Calculated properties

r2SCAN run on CrS3Sc in P6322 finished: net magnetization = 0.00 μB per atom
r2SCAN run on AlCo3FeSi in P3m1 finished: net magnetization = 1.00 μB per atom
vdW-DF-cx run on CdSb2I2 in R-3m finished: net magnetization = 0.00 μB per atom
rev-vdW-DF2 run on As9Cl26Sb in P-1 finished: net magnetization = 0.00 μB per atom